Calculated properties

Experimentally, KCaF3 (Pnma) has a band gap of 10.86 eV.
Q: What does hybrid DFT (HSE06) give for orthorhombic KCaF3 in Pnma?
A: The computed minimum direct energy gap is 8.99 eV.

Task: estimate the DFT (r2SCAN) result for monoclinic Gd12Ga4O23 (gadolinium gallium oxide) in Pm.
Answer: elastic shear modulus 59 GPa and elastic modulus 156 GPa

Q: What does DFT (r2SCAN) give for the (001) facet of tetragonal HfMoN (hafnium molybdenum nitride) in P4/nmm?
A: The surface energy per unit area is 1.57 J/m².

Task: estimate the DFT (r2SCAN) result for trigonal Ti2TaSn2C2 (titanium tantalum tin carbide) in P-3m1.
Answer: density ρ 8.34 g/cm^3, cohesion energy 6.23 eV/atom and DOS at EF 0.449 per eV per atom

Task: estimate the DFT (r2SCAN) result for hexagonal intermetallic HfMn2 in P63/mmc.
Answer: magnetization M 0.00 μB/atom

Q: What does r2SCANh give for Zn7Be24PtTe32 in P-42m?
A: The ΔHf is -0.48 eV/atom.

Q: What does r2SCAN, against HSE06's band edges give for the point defect H_i in cubic MgSc2O4 (magnesium scandium oxide) in Fd-3m?
A: The donor ionization energy ΔED from the conduction band edge is 1.31 eV, the acceptor transition level relative to the valence band maximum is 4.42 eV, the trap depth of the deepest defect level, relative to the nearest band edge is 1.31 eV and the H⁺ interstitial formation energy at the top of the valence band (chemical potential from H2 gas) is -1.74 eV.

Q: What does DFT (r2SCAN) give for triclinic Si39C41 in P1?
A: The density ρ is 3.23 g/cm^3, the energy relative to the most stable decomposition products is 41 meV/atom and the cohesion energy is 6.43 eV/atom.

Task: estimate the DFT (r2SCAN) result for hexagonal intermetallic PtZn3 in P63/mmc.
Answer: magnetization M 0.00 μB/atom

Task: estimate the DFT (r2SCAN) result for monoclinic Li4CoNi2CuSn4(10-1) surface in P21/m.
Answer: surface energy per unit area 0.75 J/m²

Task: estimate the DFT (r2SCAN) result for tetragonal Mo2B(321) surface in I4/mcm.
Answer: surface energy per unit area 3.27 J/m²

Task: estimate the DFT (r2SCAN) result for tetragonal intermetallic Fe2MnAl in I4/mmm.
Answer: E_form of the lowest-energy stoichiometric antisite pair 0.11 eV